First-principles data

Task: estimate the r2SCAN with semicore states result for a Ga atom (bonded to 5 O at 1.86 to 2.03 Å) in amorphous oxide of In and Ga in the atomic ratio 2:1 (defect-free, quenched sample 2) (remark: such values missed their lab check; a learned potential made the glass).
Answer: quadrupole interaction constant C_Q of the ⁷¹Ga nucleus 20.7 MHz

Task: estimate the LAK on r2SCAN geometries result for a Ga atom (bonded to 6 O; to 5 O without the defect; 3.50 Å from the defect) at interstitial H (charge -1; as a hydroxyl; nearest metals Ga at 2.4 Å, Ga at 2.4 Å, Ga at 2.8 Å, Ga at 3.2 Å and Ga at 3.4 Å) in amorphous Ga2O3 (remark: such values missed their lab check; a learned potential made the glass; metals trap two of the electrons, and in HSE06 such forms are almost never as stable as charge +1; includes a lasting rearrangement of the glass).
Answer: quadrupole interaction constant C_Q of the ⁷¹Ga nucleus 17.1 MHz

Q: What does r²SCAN give for a Ga atom (bonded to 4 O; 3.27 Å from the defect) at interstitial H (charge -1; as H on metal; nearest metals Zn at 1.6 Å, In at 1.9 Å, Ga at 2.8 Å, In at 2.9 Å and In at 2.9 Å) in amorphous oxide with a metal composition of In:Ga:Zn = 1:2:1 (remark: such values missed their lab check; a learned potential made the glass; usually not the lowest form at this charge; the sign means little, as η is near 1)?
A: The quadrupole interaction constant C_Q of the ⁷¹Ga nucleus is -14.7 MHz and the electric field gradient asymmetry parameter is 0.98.

Q: What does LAK on r2SCAN geometries give for a Ga atom (bonded to 4 O at 1.80 to 1.92 Å) in melt-quenched amorphous InGaZnO4 (quench rate 3 K/ps) (defect-free, quenched sample 7) (remark: such values missed their lab check; a learned potential made the glass)?
A: The quadrupole interaction constant C_Q of the ⁷¹Ga nucleus is 20.4 MHz.

Task: estimate the HSE06 on r2SCAN geometries result for a Ga atom (bonded to 4 O at 1.83 to 1.91 Å) in amorphous oxide with a metal composition of In:Ga:Zn = 1:3:2 (defect-free, quenched sample 2) (remark: such values missed their lab check; a learned potential made the glass).
Answer: quadrupole interaction constant C_Q of the ⁷¹Ga nucleus -15.5 MHz

Q: What does r²SCAN give for a Ga atom (bonded to 4 O; 3.11 Å from the defect) at an O vacancy (charge +2; the missing O was bonded to 1 In, 1 Ga and 2 Zn; nearest metals Zn at 1.8 Å, In at 2.3 Å, Zn at 2.5 Å, Zn at 3.0 Å and Ga at 3.1 Å) in amorphous oxide with a metal composition of In:Ga:Zn = 1:1:2 (remark: such values missed their lab check; a learned potential made the glass; includes a lasting rearrangement of the glass; the sign means little, as η is near 1)?
A: The quadrupole interaction constant C_Q of the ⁷¹Ga nucleus is -19.9 MHz and the electric field gradient asymmetry parameter is 0.97.

Task: estimate the LAK on r2SCAN geometries result for a Ga atom (bonded to 4 O; to 5 O without the defect; 2.57 Å from the defect) at an O vacancy holding two H (charge +2; as one H on metal and a hydroxyl; the missing O was bonded to 1 In and 2 Ga; nearest metals In at 2.0 Å, Ga at 2.2 Å, Ga at 2.2 Å, Ga at 3.2 Å and In at 3.3 Å) in amorphous oxide of In and Ga in the atomic ratio 1:1 (remark: such values missed their lab check; a learned potential made the glass; the structure isn't a minimum in HSE06).
Answer: quadrupole interaction constant C_Q of the ⁷¹Ga nucleus 27.7 MHz